Computed values

HSE run on V7Pd [I4/mmm, no. 139], neutral missing vanadium atom (next to 2 Pd and 12 V), V-rich environment, 32 atoms per supercell (remark: doubtful: it includes the strain energy of another functional's geometry) finished: E_f = 3.11 eV
HSE run on Sc5Co2 [C2/c, no. 15], (001) surface plane, 6.3 Å thick finished: work function Φ = 3.23 eV
rVV10 run on BiSb2Te4 [R-3m, no. 166] finished: volume per atom = 34.6 Å³/atom
r2SCAN+SOC run on LuPo [Fm-3m, no. 225], (110) surface plane, 6.5 Å thick finished: work function Φ = 3.24 eV
r²SCAN run on Ba2CuGa3Al4 [P-4m2, no. 115], neutral missing gallium atom (4-fold site), supercell size: 30 atoms, reference: pure elements finished: E_f = 1.43 eV
r²SCAN run on NaCl-type KH, neutral missing potassium atom, 32-site supercell finished: total magnetic moment per cell = 0.999 μB, maximum spin magnetic moment on a single atom = 0.052 μB
r²SCAN run on In2CoNiSb2 [R3m], (11-20) surface, 6.5 Å film finished: N(E) within ~0.2 eV of EF = 0.717 states/eV per atom
GGA-PBEsol run on Ba2CuP2O8 [C2/m] (remark: not the ground state) finished: volume per atom = 15.8 Å³/atom
rVV10 run on TaSn2S3Se3 [P3m1, no. 156], neutral sulfur on the selenium site (site 1 of 3), 36-site supercell finished: N(E) within ~0.4 eV of EF = 0.279 states/eV per atom
r²SCAN run on Sc3HfAl8 [P3m1, no. 156], neutral carbon interstitial defect, 36-site supercell finished: maximum change in position of a host atom = 0.297 Å
r²SCAN run on Nb5Si3 [Fmmm, no. 69], strontium replacing niobium (site 1 of 3), sublattice concentration 1/20 finished: energy of substitution = 5.33 eV
GGA-PBEsol run on Ga4N3P [Pmn21, no. 31], neutral missing gallium atom (site 3 of 3), supercell size: 32 atoms, reference: pure elements (remark: doubtful) finished: E_f = 5.88 eV
HSE run on Ba2Zn2O2SeTe [P3m1, no. 156], arsenic replacing selenium, sublattice concentration 1/4 finished: energy of substitution = 2.68 eV
HLE16 run on Al3Ga5C6 [Pm] finished: photon energy at which the absorption coefficient reaches 10 μm⁻¹ = 2.890 eV, reflectance (589 nm) = 28.74 %, real refractive index (589 nm) = 3.309, Im(ñ) at 589 nm = 0.070, real refractive index (193 nm) = 2.474, Im(ñ) at 193 nm = 1.905
r²SCAN run on RuNi3Al4 [P4/mmm], Cu substituting for Ni (next to 8 Al and 6 Ni), 1 in 12 finished: length of lattice vector a = 2.934 Å, lattice parameter c = 11.39 Å, ⟨dNN⟩ (dopant site, 14-fold coordination) = 2.684 Å, relative change in mean atomic volume = 0.506 %
HSEsol run on NbNi8, slab cut parallel to the (100) plane, thickness ≈ 11 Å, indexed as {110} in the underlying cubic cell finished: total magnetic moment per atom = 0.48 μB/atom
HSE run on InAlN2 [Pna21, no. 33], (010) surface plane, 16.6 Å thick finished: electron affinity = 3.68 eV
GGA-PBEsol run on Hf2WTiO8 [Imm2], (010) surface, 10.1 Å film finished: N(E) within ~0.2 eV of EF = 0.372 states/eV per atom, spin polarisation near the Fermi level = 19.87 %, maximum spin magnetic moment on a single atom = 0.392 μB
r²SCAN run on MgPd7As2Te2 [I4/mmm, no. 139] finished: length of lattice vector a = 3.944 Å, lattice parameter c = 29.42 Å
HSE run on Pt4In [I4/m, no. 87], (100) surface plane, 6.3 Å thick finished: theoretical band gap Eg = 0.00 eV
GGA-PBEsol run on Zr4CoAg [P4/mmm] finished: volume per atom = 19.1 Å³/atom
HSE run on Mg3Zn2CdSe3Te3 [Cm, no. 8] finished: ΔHf = -0.98 eV per atom
v2-sregTM run on Au2SnBi [Pmmn, no. 59], (100) surface plane, 8.8 Å thick (remark: doubtful) finished: N(E) within ~0.2 eV of EF = 0.462 states/eV per atom
r²SCAN run on La4Si2Sb [I-42d], Ni substituting for Si, 1 in 8 finished: energy of substitution = 1.69 eV